{"compound": "reaction Ru(CH2CHCHCH2)(PhEt)* → Ru(CH2CHCCH2)(PhEt)* + H* on Ru(10-15)", "system": "PhEt: ethylbenzene", "method": "rev-vdW-DF2", "remark": "this method missed its lab check", "forward activation barrier from the adsorbed reactant [eV]": 0.65, "transition-state energy relative to the gas-phase reactant [eV]": -3.86}